Computed values

Compound; Symmetry; Theory; Cell length a [Å]; c-axis lattice parameter [Å]; observed
2H-WSe2; No. 194; BEEF-vdW; 3.329; 14.092; a = 3.28, c = 12.98 Å (hexagonal)